Simulation summary

Ru3NiAl6 in Amm2, (010)-oriented surface, 4.3 Å slab by r²SCAN → E_surf 2.00 J m-2
NaBeP in P-6m2, (11-20) surface, 20.1 Å film by MACE-MPA-0 (machine-learned potential) → E_surf 1.02 J m-2
RuCrP2 in Pmc21, (010)-oriented surface, 12.2 Å slab by SevenNet-l3i5 (machine-learned potential) → E_surf 2.22 J m-2
Sc2BiO2 in I4/mmm, (101) surface, 10.5 Å film by DFT-LDA (remark: doubtful: it includes the strain energy of another functional's geometry) → E_surf 1.07 J m-2
TiTaWRu in P4mm, (110)-oriented surface, 17.7 Å slab by PET-MAD-S 1.6 (machine-learned potential) → E_surf 2.98 J m-2
VMn2Ga in Fm-3m, (110)-oriented surface, 4.1 Å slab by r²SCAN (remark: doubtful) → E_surf 1.72 J m-2
CaY8 in I4/mmm, (110)-oriented surface, 7.5 Å slab by GGA-PBEsol → E_surf 1.16 J m-2
Zr2Ni7 in C2/m, (001)-oriented surface, 17.9 Å slab by HSE (remark: doubtful: it includes the strain energy of another functional's geometry) → E_surf 2.28 J m-2
Y3C2 in P-3m1, (11-20) surface, 5.4 Å film by GGA-PBEsol → E_surf 1.67 J m-2
Sc2As in P-62m, (10-10)-oriented surface, 6.3 Å slab by DFT-LDA → E_surf 1.42 J m-2
Ca2CdSb2 in Cmc21, (010) surface, 8.6 Å film by HSE12+SOC (remark: doubtful: it includes the strain energy of another functional's geometry) → E_surf 0.59 J m-2
Ca3ZnAl3Ge2 in P-62m, (10-10)-oriented surface, 6.0 Å slab by HSE (remark: doubtful: it includes the strain energy of another functional's geometry) → E_surf 1.05 J m-2
Mg2Zn3S4Se in Cm, (010) surface, 7.8 Å film by MACE-MPA-0 (machine-learned potential) → E_surf 0.44 J m-2
Sc3GaAlN5 in Imm2, (010) surface, 8.8 Å film by vdW-DF-cx (remark: doubtful: it includes the strain energy of another functional's geometry) → E_surf 1.41 J m-2
NaGdSe2 in R-3m, (11-20)-oriented surface, 6.2 Å slab by HSE (remark: doubtful: it includes the strain energy of another functional's geometry) → E_surf 0.82 J m-2
Zn3Se2Te in Cc, (010) surface, 12.3 Å film by HSE12 (remark: doubtful: it includes the strain energy of another functional's geometry) → E_surf 0.31 J m-2
SrZrPdTe3 in P21/m, (010)-oriented surface, 8.2 Å slab by revTPSS (remark: doubtful: it includes the strain energy of another functional's geometry) → E_surf 0.61 J m-2
Ti2RuAu in P4/mmm, (110) surface, 8.6 Å film by r²SCAN → E_surf 1.81 J m-2
Ti4VN4 in I4/m, (001) surface, 6.3 Å film by r²SCAN → E_surf 1.59 J m-2
MgPd5Ag4 in P4/mmm, (110) surface, 4.5 Å film by EAM (force field) → E_surf 0.97 J m-2
CsScS2 in P63/mmc, (11-20) surface, 7.7 Å film by SOGGA (remark: doubtful: it includes the strain energy of another functional's geometry) → E_surf 0.43 J m-2
Mg4Rh2PtAu in R-3m, (10-10) surface, 6.4 Å film by BEEF-vdW (remark: doubtful: it includes the strain energy of another functional's geometry) → E_surf 1.51 J m-2
Sc6IrSb2 in P-62m, (10-10) surface, 6.6 Å film by HSE (remark: doubtful: it includes the strain energy of another functional's geometry) → E_surf 1.00 J m-2
Ru3Rh2CoAl6 in Immm, (001)-oriented surface, 18.8 Å slab by N12 (remark: doubtful: it includes the strain energy of another functional's geometry) → E_surf 2.47 J m-2
YRh2B2C in I4/mmm, (100)-oriented surface, 5.6 Å slab by HSE (remark: doubtful: it includes the strain energy of another functional's geometry) → E_surf 2.08 J m-2
VGeO4 in I41md, (110) surface, 8.9 Å film by LDA+U (remark: doubtful: it includes the strain energy of another functional's geometry) → E_surf 1.59 J m-2
Mn5Rh in P-62m, (10-10) surface, 15.1 Å film by DFT-LDA (remark: doubtful: it includes the strain energy of another functional's geometry) → E_surf 3.78 J m-2
Pt2Pd7 in P-31m, (11-20)-oriented surface, 9.5 Å slab by HISS (remark: doubtful: it includes the strain energy of another functional's geometry) → E_surf 1.58 J m-2
Pt3Au2Cu4 in C2/m, (100)-oriented surface, 8.0 Å slab by PET-MAD-S 1.6 (machine-learned potential) → E_surf 1.70 J m-2
Ga3P2As in C2/m, (001)-oriented surface, 10.0 Å slab by r²SCAN+rVV10 (remark: doubtful: it includes the strain energy of another functional's geometry) → E_surf 1.22 J m-2
Pt4NiAg in P4/mmm, (110) surface, 3.9 Å film by GGA-PBEsol → E_surf 2.20 J m-2
VMoTaO6 in P-421m, (100)-oriented surface, 9.5 Å slab by WC (remark: doubtful: it includes the strain energy of another functional's geometry) → E_surf 1.51 J m-2